Simulation summary

[transition-state theory on optB88-vdW//r²SCAN+rVV10 (no better than guessing on published processes)] clean molybdenum (110) versus OH-terminated amorphous HfO2 (6.7 OH/nm²), initial uptake of MoO2Cl2 after the inhibitor butylphosphonic acid (100 Pa; a full layer wherever it stays), precursor partial pressure 10 Pa (remark: r2SCAN+rVV10 missed its lab check on sticking probabilities; first steps on ideal surfaces, not a film's selectivity; one patch of a glass that a learned potential made; this approach missed its lab check on selectivity; uptake on HfO2 is rough): log10 of the relative uptake rate on Mo(110) versus HfO2 at 250 °C = -21.9